Computed values

amorphous In-Ga-Zn oxide (In:Ga:Zn = 5:1:3), O atom (neighbours Ga at 1.84 Å (which has 3 O), Zn at 2.03 Å (4 O), Zn at 2.11 Å (4 O), In at 2.32 Å (5 O); 2.86 Å from the defect) at an O vacancy (charge +1; the missing O was bonded to 2 In, 1 Ga and 1 Zn; nearest metals Ga at 2.1 Å, In at 2.2 Å, In at 2.5 Å, Zn at 2.5 Å and In at 3.5 Å) / HSE06 on r²SCAN geometries (remark: not checked against measurements; a learned potential made the glass; the structure isn't a minimum in HSE06; it may ionize in a larger cell; this form is never the stable one in HSE06) / oxygen-17 isotropic hyperfine coupling (HFC): -70.4 MHz / ¹⁷O HFC tensor principal value of least magnitude: -59.5 MHz / ¹⁷O hyperfine tensor eigenvalue of second-largest magnitude: -60.1 MHz / oxygen-17 principal hyperfine parameter A of largest magnitude: -91.7 MHz
amorphous InGaZnO4 of low density (4.75 g/cm³), O atom (neighbours Ga at 1.89 Å (which has 4 O), In at 2.10 Å (4 O), In at 2.14 Å (3 O); 2.63 Å from the defect) at an O vacancy holding one H (charge 0; as H on metal; the missing O was bonded to 2 In and 1 Ga; nearest metals Ga at 1.6 Å, In at 2.3 Å, In at 3.2 Å, Ga at 3.3 Å and In at 3.6 Å) / r2SCAN (remark: not checked against measurements; a learned potential made the glass; this form is never the stable one in HSE06) / oxygen-17 isotropic hyperfine coupling (HFC): -109 MHz / ¹⁷O HFC tensor principal value of least magnitude: -97.0 MHz / ¹⁷O hyperfine tensor eigenvalue of second-largest magnitude: -98.0 MHz / oxygen-17 principal hyperfine parameter A of largest magnitude: -132 MHz
amorphous In-Ga-Zn-O (In:Ga:Zn = 5:1:6), O atom (neighbours Zn at 1.94 Å (which has 4 O), In at 2.05 Å (3 O), In at 2.11 Å (5 O); 3.86 Å from the defect) at an O vacancy (charge +1; the missing O was bonded to 1 In and 3 Zn; nearest metals In at 2.0 Å, Zn at 2.4 Å, Zn at 2.5 Å, Zn at 2.7 Å and Zn at 3.7 Å) / r2SCAN (remark: not checked against measurements; a learned potential made the glass; this form is never the stable one in HSE06) / oxygen-17 isotropic hyperfine coupling (HFC): -27.4 MHz / ¹⁷O HFC tensor principal value of least magnitude: -17.6 MHz / ¹⁷O hyperfine tensor eigenvalue of second-largest magnitude: -18.2 MHz / oxygen-17 principal hyperfine parameter A of largest magnitude: -46.3 MHz
amorphous In-Ga-Zn-O (In:Ga:Zn = 3:2:1), O atom (neighbours In at 2.11 Å (which has 6 O), In at 2.15 Å (5 O), In at 2.19 Å (6 O), Zn at 2.20 Å (5 O); 3.28 Å from the defect) at an O vacancy (charge +1; the missing O was bonded to 2 In and 2 Ga; nearest metals In at 2.1 Å, Ga at 2.3 Å, In at 2.3 Å, Ga at 2.4 Å and In at 3.0 Å) / r2SCAN (remark: not checked against measurements; a learned potential made the glass; it may ionize in a larger cell; this form is never the stable one in HSE06) / oxygen-17 isotropic hyperfine coupling (HFC): -66.4 MHz / ¹⁷O HFC tensor principal value of least magnitude: -60.1 MHz / ¹⁷O hyperfine tensor eigenvalue of second-largest magnitude: -60.7 MHz / oxygen-17 principal hyperfine parameter A of largest magnitude: -78.3 MHz
amorphous Ga-Zn-O with Ga:Zn = 2:1, O atom (neighbours Ga at 1.87 Å (which has 5 O), Ga at 1.92 Å (5 O), Zn at 1.93 Å (3 O); 1.81 Å from the defect) at an O vacancy holding one H (charge 0; as H on metal; the missing O was bonded to 2 Ga and 1 Zn; nearest metals Ga at 1.9 Å, Ga at 2.0 Å, Zn at 2.1 Å, Ga at 2.6 Å and Zn at 3.1 Å) / LAK on r²SCAN geometries (remark: not checked against measurements; a learned potential made the glass; this form is never the stable one in HSE06) / oxygen-17 isotropic hyperfine coupling (HFC): -80.0 MHz / ¹⁷O HFC tensor principal value of least magnitude: -63.0 MHz / ¹⁷O hyperfine tensor eigenvalue of second-largest magnitude: -64.0 MHz / oxygen-17 principal hyperfine parameter A of largest magnitude: -112 MHz
amorphous In-Ga-Zn-O (In:Ga:Zn = 2:1:2), O atom (neighbours Ga at 1.85 Å (which has 3 O), Zn at 2.11 Å (5 O), Zn at 2.15 Å (5 O), In at 2.30 Å (5 O); 2.78 Å from the defect) at an O vacancy (charge +1; the missing O was bonded to 2 In, 1 Ga and 1 Zn; nearest metals Ga at 1.8 Å, Zn at 1.9 Å, In at 2.7 Å, In at 2.8 Å and Zn at 3.3 Å) / HSE06 on r²SCAN geometries (remark: not checked against measurements; a learned potential made the glass; this form is never the stable one in HSE06) / oxygen-17 isotropic hyperfine coupling (HFC): -34.3 MHz / ¹⁷O HFC tensor principal value of least magnitude: -25.7 MHz / ¹⁷O hyperfine tensor eigenvalue of second-largest magnitude: -25.8 MHz / oxygen-17 principal hyperfine parameter A of largest magnitude: -51.6 MHz
amorphous Ga-Zn oxide (Ga:Zn = 1:1), O atom (neighbours Ga at 1.85 Å (which has 4 O), Zn at 1.94 Å (3 O), Zn at 2.02 Å (4 O), Zn at 2.09 Å (3 O); 2.77 Å from the defect) at an O vacancy (charge +1; the missing O was bonded to 4 Zn; nearest metals Zn at 1.9 Å, Zn at 1.9 Å, Zn at 2.1 Å, Zn at 2.8 Å and Ga at 3.3 Å) / HSE06 on r²SCAN geometries (remark: not checked against measurements; a learned potential made the glass; this form is never the stable one in HSE06) / oxygen-17 isotropic hyperfine coupling (HFC): -77.0 MHz / ¹⁷O HFC tensor principal value of least magnitude: -65.0 MHz / ¹⁷O hyperfine tensor eigenvalue of second-largest magnitude: -65.0 MHz / oxygen-17 principal hyperfine parameter A of largest magnitude: -102 MHz
amorphous In-Ga-Zn-O (In:Ga:Zn = 1:4:1), O atom (neighbours Ga at 1.86 Å (which has 4 O), In at 2.12 Å (3 O), In at 2.17 Å (6 O); 3.28 Å from the defect) at an O vacancy (charge +1; the missing O was bonded to 1 In and 2 Ga; nearest metals In at 1.6 Å, Ga at 2.6 Å, Ga at 3.1 Å, Zn at 3.3 Å and Ga at 3.4 Å) / LAK on r²SCAN geometries (remark: not checked against measurements; a learned potential made the glass; this form is never the stable one in HSE06) / oxygen-17 isotropic hyperfine coupling (HFC): -58.6 MHz / ¹⁷O HFC tensor principal value of least magnitude: -49.4 MHz / ¹⁷O hyperfine tensor eigenvalue of second-largest magnitude: -49.6 MHz / oxygen-17 principal hyperfine parameter A of largest magnitude: -76.9 MHz